According to r²SCAN on HSE06 geometries, the complex formed by a Sc atom occupying a Ga lattice site and interstitial N in hexagonal gallium nitride (charge +2, spin 1/2, about Cs symmetry) has a total spin population on the Ga atoms of 0.08 electrons, a total spin population on the N atoms of 0.89 electrons and a total spin population on the Sc atoms of 0.02 electrons.

At the HSE06 level, a Si atom occupying a P lattice site in zinc-blende gallium phosphide (charge 0, spin 1/2, about Cs symmetry) (remark: probably depends on the cell's size; sensitive to the k-mesh) shows a total spin population on the Ga atoms of 0.21 electrons, a total spin population on the P atoms of 0.57 electrons and a total spin population on the Si atoms of 0.22 electrons.

At the DD-PBE0 on HSE06 geometries level, the complex formed by an In atom occupying a Ga lattice site and a Ga vacancy defect in monoclinic gallium oxide (charge -2, spin 1/2, on the Ga site with 4 O at a mean 1.84 Å and the Ga site with 6 O at a mean 2.00 Å, about Cs symmetry) shows a total spin population on the Ga atoms of -0.02 electrons, a total spin population on the In atoms of 0.00 electrons and a total spin population on the O atoms of 1.02 electrons.